Compound & Case & Theory & Remark & Adsorption energy relative to the isolated gas-phase atom (positive = exothermic) [eV] \\
\hline
one adsorbed aluminum atom on the (111) surface of Al & unreacted with the surface & RPBE & the same calculation in r2SCAN+rVV10 missed its lab check & 2.45 \\
single Cu adatom on α-cristobalite SiO2(101) with 4.9 single silanols per nm² & unreacted with the surface & rev-vdW-DF2 & the same calculation in r2SCAN+rVV10 missed its lab check & 0.46 \\
adsorbed Ti monomer on clean W$_{2}$N(001) in the tetragonal β-Mo$_{2}$N-type phase & unreacted with the surface & r²SCAN+rVV10 & this method missed its lab check; the slab's magnetism may be an artefact; the surface is metastable, as it has a lower form & 4.74 \\
isolated Sn adatom on NH-terminated TiN(111) (1 ML NH on the sites of the next N layer) & unreacted with the surface & r²SCAN+rVV10 & this method missed its lab check; an idealized termination & 2.46 \\
Cu monomer on Pt(111) & unreacted with the surface & r²SCAN+rVV10 & this method missed its lab check; the program warned about an electronic state & 3.73 \\
one Co adatom on Si(110):H (one H on each surface Si) & surface reaction allowed & rev-vdW-DF2 & the same calculation in r2SCAN+rVV10 missed its lab check; it reacts with the surface, and a lower structure may well be missing & 3.20 \\
Nb monomer on W(110) & unreacted with the surface & GGA-PBEsol & the same calculation in r2SCAN+rVV10 missed its lab check; the program warned about an electronic state & 7.08 \\
single In atom adsorbed on monolayer MoS$_{2}$ & unreacted with the surface & HSE06+D3(BJ)//r²SCAN+rVV10 & the same calculation in r2SCAN+rVV10 missed its lab check; the program warned about an electronic state & 1.61 \\
a single Bi adatom on Ru(0001) & unreacted with the surface & r²SCAN+rVV10 & this method missed its lab check & 4.30 \\
Cu/m-HfO$_{2}$($\bar{1}$11) (single adatom, clean surface) & unreacted with the surface & HSE06+D3(BJ)//r²SCAN+rVV10 & the same calculation in r2SCAN+rVV10 missed its lab check & 1.29 \\
single Rh adatom on β-Si3N4(10-10) with 4.5 NH2 and 4.5 NH per nm² & unreacted with the surface & HSE06+D3(BJ)//r²SCAN+rVV10 & the same calculation in r2SCAN+rVV10 missed its lab check; an atom lies within the surface & 1.92 \\
one Re atom adsorbed on the bare (0001) surface of α-Al$_{2}$O$_{3}$ & unreacted with the surface & rev-vdW-DF2 & the same calculation in r2SCAN+rVV10 missed its lab check & 1.31 \\
W monomer on Ti(0001) & unreacted with the surface & GGA-PBEsol & the same calculation in r2SCAN+rVV10 missed its lab check; includes a change of the slab's own moment; the program warned about an electronic state; the slab's magnetism may be an artefact & 6.80 \\
Cu on 1L 1T-SnS$_{2}$ (one adsorbed atom) & unreacted with the surface & r²SCAN+rVV10 & this method missed its lab check & 3.17 \\
Ta monomer on the bare WC(0001) surface with W termination & unreacted with the surface & GGA-PBEsol & the same calculation in r2SCAN+rVV10 missed its lab check & 7.16 \\
one Au adatom on unpassivated Ge(100) with buckled Ge–Ge dimers in a p(2×2) arrangement & unreacted with the surface & HSE06+D3(BJ)//r²SCAN+rVV10 & the same calculation in r2SCAN+rVV10 missed its lab check; may include a change of the surface itself & 2.79 \\
single Ir adatom on Si0.5Ge0.5(100)-(2×1), with one H on each dimer atom & surface reaction allowed & rev-vdW-DF2 & the same calculation in r2SCAN+rVV10 missed its lab check; it reacts with the surface, and a lower structure may well be missing & 5.80 \\
single Ta adatom on monolayer h-BN & unreacted with the surface & rev-vdW-DF2 & the same calculation in r2SCAN+rVV10 missed its lab check & 0.69 \\
a single Ti adatom on θ-TaN(0001), with a full layer of NH in the places of the next N & including any reaction with the surface & r²SCAN+rVV10 & this method missed its lab check; it reacts with the surface, and a lower structure may well be missing; the program warned about an electronic state; the slab's magnetism may be an artefact; an idealized termination & 6.57 \\
single Ru atom adsorbed on monolayer MoSe$_{2}$ & unreacted with the surface & r²SCAN+rVV10 & this method missed its lab check & 2.46 \\
single Fe atom adsorbed on monolayer WSe$_{2}$ & unreacted with the surface & GGA-PBEsol & the same calculation in r2SCAN+rVV10 missed its lab check & 2.13 \\
Ni/GaN(10$\bar{1}$0) (single adatom, bare surface) & unreacted with the surface & GGA-PBEsol & the same calculation in r2SCAN+rVV10 missed its lab check & 3.27 \\
one adsorbed copper atom on the (111) surface of Cu & unreacted with the surface & RPBE & the same calculation in r2SCAN+rVV10 missed its lab check & 2.34 \\
a single Ru adatom on bare MgO(100) & unreacted with the surface & HSE06+D3(BJ)//r²SCAN+rVV10 & the same calculation in r2SCAN+rVV10 missed its lab check & 1.30 \\
single Co atom adsorbed on graphene & unreacted with the surface & r²SCAN+rVV10 & this method missed its lab check & 0.81 \\
a single Sn adatom on bare AlN(10-10) & unreacted with the surface & HSE06+D3(BJ)//r²SCAN+rVV10 & the same calculation in r2SCAN+rVV10 missed its lab check & 2.92 \\
a single Mo adatom on monolayer WS2 & unreacted with the surface & HSE06+D3(BJ)//r²SCAN+rVV10 & the same calculation in r2SCAN+rVV10 missed its lab check & 1.05 \\
single Ru adatom on bare bixbyite In2O3(111) & surface reaction allowed & r²SCAN+rVV10 & this method missed its lab check; it reacts with the surface, and a lower structure may well be missing & 3.65 \\
single Pt adatom on bare wurtzite ZnO(10-10) & unreacted with the surface & HSE06+D3(BJ)//r²SCAN+rVV10 & the same calculation in r2SCAN+rVV10 missed its lab check & 2.78 \\
Pt monomer on Ag(111) & unreacted with the surface & GGA-PBEsol & the same calculation in r2SCAN+rVV10 missed its lab check; the program warned about an electronic state & 4.24 \\